First-principles data

[r2SCAN] MoN2W [P-6]: volume per atom = 11 Å^3/atom